Computed values

We ran r2SCAN on r2SCAN+rVV10 geometries on an N atom (bonded to C and N, and to Ti of the surface) of intact adsorbed 1,2,4-triazole on TiO₂(001) (anatase, hydroxylated, terminal OH at 4.7 nm⁻²) (areal coverage of 0.78 per square nanometer) (remark: the real surface's full reconstruction is left out) and found that its Bader effective charge of nitrogen in the ground state is -0.82 e, its Bader atomic charge q(N) in the core-hole final state, hole charge counted is -0.81 e and its adsorbate's uptake of Bader electrons in response to core ionisation (overstates the charge transfer) is 0.17.
When a Cl atom (in Cl3W; bonded to W) of the adsorbed product of the step WCl4* → WCl3* + Cl* (earlier: WCl5 dissociates at its bond to Cl) on Ir(111) (clean surface) (areal coverage of 0.98 per square nanometer) is calculated with PBEsol ΔSCF on r2SCAN+rVV10 geometries (remark: its lab check passed, but had no case like this; the product may have lower forms; a charge-transfer final state, so the main line may lie higher), the Cl 2p3/2 binding energy (referenced to the Fermi level, calibrated to one measured line) is 197.86 eV.
When a free-standing 0.69 nm thick (111) film of AuAl2 [Fm-3m] (6 atomic layers, both faces Al-terminated and cut 0.87 Å above the next Au layer, 300 K, current along [10-1]) is calculated with r2SCAN (remark: not checked against measurements), the conductance per unit width in the ballistic limit is 7.56 G₀/nm, the ballistic conductance per unit area is 0.845 ×10¹⁵ S/m², the Sharvin conductance per unit area relative to the bulk value is 1.19 and the fraction of bulk conductivity at the same constant scattering time is 0.776.
We ran r2SCAN on a platinum dopant on a carbon site in niobium carbide [Fm-3m] (remark: not checked against measurements) and found that its dissolution energy of Pt with bulk Pt and diamond as reference states is 3.21 eV.
We ran r2SCAN+rVV10 on Y/Mo co-substituted HfO₂ (monoclinic, P21/c) with cation fractions of 6.25% and 3.12%, respectively (relaxed lattice parameters and positions (zero stress), one Hf₂₉Y₂MoO₆₄ SQS, no configurational averaging) and found that its effective number of nearest neighbors of Y is 6.7, its mean bond length of yttrium atoms is 2.246 Å, its effective number of nearest neighbors of Hf is 6.7, its mean bond length of hafnium atoms is 2.126 Å, its effective number of nearest neighbors of Mo is 5.8 and its mean bond length of molybdenum atoms is 1.951 Å.
When the band of the bend of OH bonded to Si (mixed with the Si-O stretch of OH bonded to Si; the 2nd highest in wavenumber of 3 such; one mode per cell) at the reacting site after the step O-H* + SiPh(OMe)3 → O-SiPh(OMe)2* + MeOH on α-cristobalite SiO2(101) with 4.9 single silanols per nm² (1.6 nm² cell) is calculated with r2SCAN+rVV10 (remark: the product may have lower forms), the proportion of the band due to the named motion is 50 %.
We ran PBEsol on rescaled r2SCAN geometries on the carbon interstitial in ditantalum nitride [P-31m] (host N forced off its site and replaced there by C, exposed to 1 bar CH₄ + 1 bar H₂, compound formation suppressed) (remark: not checked against measurements; the lowest interstitial has a host atom off its site, which may take a high barrier to reach; in the undisturbed crystal it would dissolve less, bind to vacancies more strongly and perhaps move faster; beyond the dilute limit, so only a formal value) and found that its base-10 logarithm of the solid solubility of carbon at 400 °C in atoms per matrix atom is 0.7 and its base-10 logarithm of the solid solubility of carbon at 800 °C in atoms per matrix atom is 2.6.
We ran B3LYP-D4/C-PCM on the intermediate in the aqueous cleavage of the Si-C bond of Si(OH)-CH2 at a corner of the cage Si4(CH2)6, whose other corners bear H (a cluster model of SiC) by OH⁻ (3 further explicit waters, etchant at 1 mol/L, associative path; at this point: adduct) and found that its interatomic distance r(Si-C) for the bond to the departing group is 1.908 Å.
When the iron interstitial in B3 aluminum antimonide (q = +1, spin state 2S = 3) is calculated with PBEsol, the Fe-Al bond length (3 nearest Al atoms) is 2.69 Å, the Fe–Al distance (4th nearest Al atom) is 2.76 Å, the Fe-Sb bond length (3 nearest Sb atoms) is 2.99 Å and the 4th to 6th shortest Fe–Sb interatomic distance is 3.14 Å.
When polar orthorhombic (Pca21) HfO2 with Lu on 6.25% of the cation sites and compensating vacancies on 1.56% of the O sites (clamped to the polar phase's (111) plane at +2% biaxial strain, in its own lowest orientation, one quasi-random Hf30Lu2O63 cell) is calculated with PBEsol (remark: not checked against measurements), the total energy relative to the ferroelectric orthorhombic (Pca2_1) film is 0.0 meV per formula unit.
When a selenium dopant on an oxygen site in zirconium silicate [I4₁/amd] is calculated with r2SCAN with HSE06 band edges (remark: the host's gap may be too narrow), the transition level ε(+/3+) measured from the VBM is 2.09 eV, the transition level ε(+/3+) measured down from the CBM is 4.36 eV, the transition level ε(0/+) measured from the VBM is 2.13 eV and the transition level ε(0/+) measured down from the CBM is 4.32 eV.
When a surface Hf atom (bonded to 6 O, and to O of the adsorbate; 1.6 Å below the adsorbate-free surface's top heavy atom) beside the adsorbed product of the step O-GaEt2* + H2O → O-GaEt(OH)* + C2H6 (earlier: GaEt3 binds at O-H and loses Et as C2H6) on hydroxyl-covered monoclinic HfO₂(-111) with OH densities of 2.3 nm⁻² (terminal) and 2.3 nm⁻² (bridging) (areal coverage of 0.76 per square nanometer) is calculated with r2SCAN ΔSCF on r2SCAN+rVV10 geometries (remark: its lab check passed, but had no case like this; the product may have lower forms; less sure for a transition metal in a compound), the Hf 4f7/2 relative binding energy (substrate line set to zero) is 0.15 eV, the Hf 4f7/2 XPS shift due to initial-state effects, measured from the substrate's own peak is 0.03 eV and the final-state contribution to the Hf 4f7/2 core-level shift relative to the substrate peak is 0.12 eV.
When an O atom (bonded to 3 In and 1 Ga; 3.90 Å from the defect) at an O vacancy holding two H (charge +2; as one H on metal and a hydroxyl; the missing O was bonded to 3 Ga; nearest metals Ga at 2.0 Å, Ga at 2.1 Å, Ga at 2.3 Å, Ga at 2.8 Å and Ga at 3.1 Å) in amorphous InGaO_x (In/Ga = 1/2) is calculated with LAK on r2SCAN geometries (remark: such values missed their lab check; a learned potential made the glass), the ¹⁷O quadrupole coupling constant (C_Q) is 1.37 MHz.
When the reaction MoOCl4 → MoOCl3* + Cl* (dissociative adsorption) on unpassivated Rh(111) surface (0.99 nm² surface cell) is calculated with rev-vdW-DF2//r2SCAN+rVV10 (remark: not checked against measurements; its electronic state is in doubt; r2SCAN+rVV10's magnetism here may be an artefact), the reactant adsorption energy (negative if bound) is -3.28 eV, the E_rxn (product vs. separated reactants) is -3.80 eV and the energy of the product at the best site found, relative to the separated reactants is -3.98 eV.
When an O atom (bonded to 3 In and 1 Zn; 3.34 Å from the defect) at an O vacancy with one H 2.8 Å away (charge -1; as H on metal; the missing O was bonded to 3 In; the metals nearest to the vacant site are In at 1.4 Å, Zn at 2.0 Å, Zn at 2.4 Å, In at 2.5 Å and Zn at 3.2 Å) in amorphous InZnO_x (In/Zn = 2/1) is calculated with HSE06 on r2SCAN geometries (remark: such values missed their lab check; a learned potential made the glass; the structure isn't a minimum in HSE06; it may ionize in a larger cell; metals trap two of the electrons, and in HSE06 such forms are almost never as stable as charge +1), the ¹⁷O quadrupole coupling constant (C_Q) is 1.94 MHz.
We ran r2SCAN+rVV10 on a single Sn adatom on the Fe(100) surface (remark: this method missed its lab check on metal adatoms) and found that its adsorption energy relative to the free atom (negative = bound) is -4.484 eV.
We ran HSE06 on r2SCAN geometries on an O atom (neighbours Ga at 1.93 Å (which has 4 O), Ga at 2.01 Å (4 O), Zn at 2.10 Å (4 O), Zn at 2.12 Å (4 O); 2.54 Å from the defect) at an O vacancy (charge +2; the missing O was bonded to 2 Ga and 1 Zn; nearest metals Ga at 2.0 Å, Ga at 2.4 Å, Zn at 2.9 Å, Ga at 3.0 Å and Zn at 3.7 Å) in amorphous Ga-Zn oxide (Ga:Zn = 2:1) (remark: such values missed their lab check; a learned potential made the glass; includes a lasting rearrangement of the glass) and found that its ¹⁷O quadrupole coupling constant (C_Q) is 2.48 MHz and its EFG tensor asymmetry is 0.39.
When an O atom (neighbours Ga at 1.86 Å (which has 4 O), Ga at 1.88 Å (4 O), Zn at 2.08 Å (4 O)) in amorphous oxide with a metal composition of In:Ga:Zn = 1:2:1 (no defects, quench no. 5, restructured to lower energy, spectral broadening 1 eV, energy calibration based on the experimental peak position of ZnO) is calculated with r2SCAN with a full core hole (remark: such values missed their lab check; a learned potential made the glass), the X-ray absorption onset E_onset at the O K edge (0.25 Mb criterion) is 532.27 eV, the O K-edge XAS centroid (528–548 eV) is 538.48 eV, the O K-edge XAS peak position (1st of 3 peaks) is 534.7 eV, the O K-edge NEXAFS peak energy (2nd peak out of 3) is 538.4 eV and the photon energy at the 3rd of 3 O K-edge absorption maxima is 545.5 eV.
We ran TASK on r2SCAN geometries on ZnTe (F-43m) with Al on 1.56% of the Zn sites (2.8×10²⁰ cm⁻³) (periodic array of neutral dopants, at the undoped r2SCAN+rVV10 lattice, no spin-orbit coupling) (remark: not checked against measurements) and found that its ΔEV on doping (host-core aligned) is -0.028 eV, its retained spectral weight at the valence band maximum (VBM) is 98 %, its Al-projected weight of the valence-band edge is 0.1 %, its doping-induced conduction band edge shift (aligned at the host cores) is -0.044 eV, its remaining spectral weight at the bottom of the conduction band is 97 % and its atom-projected weight of Al at the conduction band edge EC is 2.2 %.
We ran transition-state theory on HSE06-D3(BJ)//r2SCAN+rVV10 with a ωB97M-V cluster correction on the etch step I2(g) → I (on its neighbour I) + I (on the site's own Ge), with the surface's Ge-I parted (the first reaction of I2 near the Ge-Ge back bond of (*Ge)GeI3; once the site has reacted with 2 HI) on Ge(111) capped by a monolayer of H, one on each topmost Ge (1.25 nm² surface cell) (remark: r2SCAN+rVV10 missed its lab check on barriers; another bond may react more easily) and found that its log10(rate/s⁻¹) per free site, from the gas at 1 Torr and 25 °C is -8.2, its log10(rate/s⁻¹) per free site, from the gas at 1 Torr and 250 °C is -3.6, its log10(rate/s⁻¹) per free site, from the gas at 1 Torr and 600 °C is -0.9, its log10 of the first-order rate constant in s⁻¹ for reaction of the adsorbed reactant at 25 °C is -7.5, its log10 of the first-order rate constant in s⁻¹ for reaction of the adsorbed reactant at 250 °C is 1.3 and its log10 of the first-order rate constant in s⁻¹ for reaction of the adsorbed reactant at 600 °C is 6.0.
When a hafnium dopant on a tantalum site in tantalum disilicide [P6₂22] (chemical-potential range limited by precipitation of the pure elements or by vacancies forming spontaneously, without other compounds as competing phases) is calculated with RPBE on r2SCAN geometries (remark: not checked against measurements), the Hf impurity formation energy in the Ta-rich limit, referenced to bulk Hf is -0.06 eV and the Hf impurity formation energy in the Si-rich limit, referenced to bulk Hf is -1.40 eV.
We ran r2SCAN+rVV10 on the band of the wag of NH2 bonded to Hf and Si (mixed with the twist of NH2 bonded to Hf and Si; the higher in wavenumber of 2 such; one mode per cell) at the reacting site before the step N-H* + N-Hf(NH2)3* → (N)2Hf(NH2)2* + NH3 (earlier: HfCl4 binds at N-H and loses Cl as HCl, then NH3 replaces the grafted group's Cl with NH2, releasing HCl (three times)) on β-Si3N4(0001) with 6.0 NH2 and 6.0 NH per nm² (1.5 nm² cell) and found that its proportion of the band due to the named motion is 50 %.
We ran HSE06 on r2SCAN geometries on a Zn atom (bonded to 4 O; 2.94 Å from the defect) at an O vacancy with one H 3.9 Å away (charge -1; as H on metal; the missing O was bonded to 1 Ga and 3 Zn; the metals nearest to the vacant site are Zn at 1.5 Å, Zn at 1.6 Å, Zn at 1.8 Å, Zn at 2.0 Å and Zn at 3.3 Å) in amorphous GaZnO_x (Ga/Zn = 1/2) (remark: such values missed their lab check; a learned potential made the glass; metals trap two of the electrons, and in HSE06 such forms are almost never as stable as charge +1) and found that its C_Q(⁶⁷Zn) is 27.1 MHz.
We ran r2SCAN on an iridium dopant on a tantalum site in anosovite-type tantalum(V) nitride (8f Wyckoff site, 6 N neighbours, mean distance 2.09 Å) and found that its shortest Ir–N bond length, q = +3 is 2.01 Å, its off-centre displacement of the Ir atom at charge +3 is 0.13 Å, its shortest Ir–N bond length, q = -1 is 2.03 Å, its off-centre displacement of the Ir atom at charge -1 is 0.07 Å, its shortest Ir–N bond length, q = -2 is 2.04 Å and its off-centre displacement of the Ir atom at charge -2 is 0.06 Å.